{"compound": "CaIr2Al4", "space_group": "Pnma", "method": "r2SCAN meta-GGA", "calcium 3d density of states at the Fermi energy per eV per calcium atom": 0.45, "iridium 5d density of states at the Fermi energy per eV per iridium atom": 0.43, "aluminum 3p density of states at the Fermi energy per eV per aluminum atom": 0.40}